DFT results

## AlInPd2 [Fm-3m], (100) surface
DFT (r2SCAN) results
surface energy: 1.40 J/m2

## HfCuSi [Pnma], (112) surface
DFT (r2SCAN) results
surface energy: 2.01 J/m2